Simulation summary

MoLaO₃(100) surface in Pnma, orthorhombic / r2SCAN meta-GGA / surface energy σ 1.44 J m⁻²
Sc₂Ca₂O₅(131) surface in Cmcm, orthorhombic / r2SCAN meta-GGA / surface energy σ 1.16 J m⁻²
Sn₄SbSe₇(001) surface in Cm, monoclinic / r²SCAN+rVV10 / surface energy σ 0.22 J m⁻²
CdMnGeO4 in Pnma, (201) surface / r²SCAN+U+rVV10 / surface energy σ 1.16 J m⁻²
CoFeB(131) surface in Fmmm, orthorhombic / DFT (PBEsol) / surface energy σ 3.02 J m⁻²
InCdNaSb₂(100) surface in P2/m, monoclinic / r²SCAN+rVV10 / surface energy σ 0.39 J m⁻²
Al₂MgSe₄(103) surface in I-4, tetragonal / r²SCAN+rVV10 / surface energy σ 0.77 J m⁻²
alpha-nickel monosulfide(10-11) surface / r2SCAN meta-GGA / surface energy σ 0.87 J m⁻²
Cr₃RbO₈(0001) surface in P-3, trigonal / r2SCAN meta-GGA (remark: may be polar) / surface energy σ 0.66 J m⁻²
NbCuLi₂S₄(112) surface in I-4, tetragonal / r2SCAN meta-GGA / surface energy σ 0.37 J m⁻²
Sn₂In₂BaSb₂(0001) surface in R-3m, rhombohedral / r2SCAN meta-GGA / surface energy σ 0.64 J m⁻²
CoCO3 in R-3c, (10-14) surface / r2SCAN meta-GGA / surface energy σ 0.56 J m⁻²
As₂PoSe₂(0001) surface in R-3m, rhombohedral / r²SCAN+D4 / surface energy σ 0.17 J m⁻²
Ca2SiO4 in Fd-3m, (110) surface / r2SCAN meta-GGA (remark: may be polar) / surface energy σ 2.03 J m⁻²
TiCdN₂(101) surface in I4₁/amd, tetragonal / r2SCAN meta-GGA (remark: perhaps lowered by a distortion) / surface energy σ 0.45 J m⁻²
NiTaB(010) surface in Pmmn, orthorhombic, spin-restricted / r2SCAN meta-GGA / surface energy σ 3.36 J m⁻²
MgB₁₀H₈(10-1) surface in C2/c, monoclinic / r2SCAN meta-GGA / surface energy σ 0.62 J m⁻²
Be₅CaP₄(11-2) surface in P2/m, monoclinic / r2SCAN meta-GGA / surface energy σ 0.51 J m⁻²
Nb₂TaLiN₄(011) surface in Pmma, orthorhombic / r2SCAN meta-GGA / surface energy σ 2.25 J m⁻²
Be₂As₂O₇(010) surface in P-1, triclinic / DFT (PBEsol) / surface energy σ 0.64 J m⁻²
Os₃TaZr₃Si₂(11-21) surface in P-62m, hexagonal / r2SCAN meta-GGA / surface energy σ 2.40 J m⁻²
AlMn₂AgTe₄(213) surface in I-42m, tetragonal / r²SCAN+rVV10 (remark: may be polar) / surface energy σ 0.56 J m⁻²
ReHgCl₆(101) surface in C2, monoclinic / r²SCAN+rVV10 (remark: may be polar) / surface energy σ 0.27 J m⁻²
LiGeTe₂(100) surface in P2/m, monoclinic / r²SCAN+rVV10 / surface energy σ 0.25 J m⁻²
Ca10Al6Si13N30 in P1, (011) surface / r2SCAN meta-GGA (remark: may be polar) / surface energy σ 1.64 J m⁻²
Hf₂Ca₃O₇(010) surface in Cmc2₁, orthorhombic / r2SCAN meta-GGA / surface energy σ 1.28 J m⁻²
Hf2MnIr in Fm-3m, (311) surface, no spin / r2SCAN meta-GGA / surface energy σ 2.71 J m⁻²
GaNiCoAs(111) surface in Pmn2₁, orthorhombic / r2SCAN meta-GGA / surface energy σ 1.46 J m⁻²
SnNi₉Hf₂(10-11) surface in P-3m1, trigonal, spin-restricted / DFT (PBEsol) / surface energy σ 2.34 J m⁻²
Pd₄Ni₂Sc(010) surface in P2₁/m, monoclinic / r2SCAN meta-GGA / surface energy σ 1.83 J m⁻²
NbBiBa₂O₆(111) surface in Fm-3m, cubic / r2SCAN meta-GGA (remark: may be polar) / surface energy σ 1.29 J m⁻²
LiCu2NbS4 in I-4, (100) surface / r2SCAN meta-GGA (remark: perhaps lowered by a distortion) / surface energy σ 0.45 J m⁻²